We ran DFT (PBE) on oxygen substituting for carbon (site 3 of 3) in Hf8C5 in R-3m (1 in every 10 substituted) (remark: doubtful: it includes the strain energy of another functional's geometry) and found that its ΔE_sub is -3.6 eV.

We ran PET-MAD-S 1.6+D3(BJ) (machine-learned potential) on the neutral hydrogen interstitial in monoclinic HfO2 (supercell size: 24 atoms, chemical potential limit: Hf-rich) and found that its formation enthalpy is 1.3 eV.

We ran PBEsol+D3 on the (110) surface of chalcopyrite CuGaS2 in I-42d (5.6 Å film) and found that its electron affinity (EA) is 4.5 eV.

We ran DFT (PBE) on SnSiO4 in Pc and found that its electron effective mass m* is 0.77 m_0.

When Ca2MgCdF8 in Pmm2 is calculated with DFT (PBEsol) (remark: doubtful: it includes the strain energy of another functional's geometry), the E_mix (ref. CaCdF4 and CaMgF4, both Pmmn) is 5.392 meV atom⁻¹.

When a (010) slab of alumotantite (AlTaO4) (d_slab = 16.9 Å) is calculated with DFT (PBE) (remark: doubtful: it includes the strain energy of another functional's geometry), the surface formation energy is 1.2 J m-2.

When a K2MgCl4(100) slab in I4/mmm (d_slab = 12.3 Å) is calculated with DFT (PBEsol), the surface formation energy is 0.2 J m-2.

We ran DFT (PBEsol) on neutral interstitial titanium in Ti4HgPbC2 in P-6m2 (supercell of 32 atoms) and found that its DOS within ~0.4 eV of EF is 0.483 states/eV per atom.

When SiGeO4 in P1 is calculated with r2SCAN+D3(BJ)-ATM, the highest zone-center phonon frequency of the computed cell is 1119 1/cm and the E_mix (ref. SiO2 and GeO2, both P1) is 7.870 meV atom⁻¹.

We ran HSE06 hybrid DFT on a zinc-blende GaAs(110) slab (d_slab = 6.0 Å) and found that its electron affinity (EA) is 4.6 eV. In the lab, it shows an electron affinity of 4.07 eV (single crystal, (110) face, photoelectric threshold minus gap).

We ran r2SCAN meta-GGA on a NaAlGe(100) slab in P4/nmm (d_slab = 12.4 Å) and found that its ionization potential (IP) is 3.4 eV.

When the (11-20) surface of CaGaGeH in P3m1 (6.2 Å film) is calculated with HSE06@PBE, the computed energy gap is 0.8 eV.